Simulation summary

| Compound | System | Method | Remark | Result |
|---|---|---|---|---|
| amorphous HfO2 with 6.7 OH per nm² | reaction O-H* + HfCl4 → O-HfCl3* + HCl at a full inhibitor layer of 1,3-dimethylimidazol-2-ylidene (bound by IMe + H* → C5H9N2*; 0.8 per nm²), 1.19 nm² cell | optB88-vdW//r2SCAN+rVV10 | not checked against measurements; from a constrained structure, not a true saddle; one patch of a glass that a learned potential made; the products lie above the transition state | transition-state energy (relative to the separated reactants) -1.68 eV; shift of the transition-state energy by the inhibitor (inhibited less uninhibited surface, each at its best site) -0.19 eV |
| bare W(110) | reaction HfCl4 → HfCl3* + Cl* at a full inhibitor layer of (3-aminopropyl)triethoxysilane (bound by APTES → SiC7H18NO2* + C2H5O*; 1.3 per nm²), less one molecule per cell,, 1.48 nm² cell | rev-vdW-DF2//r2SCAN+rVV10 | not checked against measurements | transition-state energy (relative to the separated reactants) -2.76 eV; activation barrier (from the adsorbed state) 0.18 eV; shift of the transition-state energy by the inhibitor (inhibited less uninhibited surface, each at its best site) -0.14 eV; reaction energy (from the separated reactants to the adsorbed products) -2.82 eV |
| bare (0001) face of ruthenium | reaction [C8H18O3P]H* + Hf(NMe2)4 → [C8H18O3P]Hf(NMe2)3* + HNMe2 (Hf(NMe2)4 = tetrakis(dimethylamido)hafnium) at a full inhibitor layer of octylphosphonic acid (bound by OctPO3H2 → PC8H18O3* + ½ H2; 5.7 per nm²), 1.57 nm² cell | optB88-vdW//r2SCAN+rVV10 | not checked against measurements; a lower path may exist; an inhibitor lifts off the surface, over an unknown barrier; from a constrained structure, not a true saddle | transition-state energy (relative to the separated reactants) 9.52 eV; activation barrier (from the adsorbed state) 10.32 eV |
| bare (111) face of copper | reaction HfCp(NMe2)3 → Hf(C5H5)(NMe2)2* + NMe2* (HfCp(NMe2)3 = (cyclopentadienyl)tris(dimethylamido)hafnium) at a full inhibitor layer of octylphosphonic acid (bound by OctPO3H2 → PC8H18O3* + ½ H2; 5.4 per nm²), 1.48 nm² cell | rev-vdW-DF2//r2SCAN+rVV10 | not checked against measurements; a structure isn't fully relaxed; a surface atom is drawn up, over an unknown barrier; from a constrained structure, not a true saddle; its electronic state is in doubt | transition-state energy (relative to the separated reactants) 3.47 eV; activation barrier (from the adsorbed state) 3.97 eV; shift of the transition-state energy by the inhibitor (inhibited less uninhibited surface, each at its best site) 3.66 eV |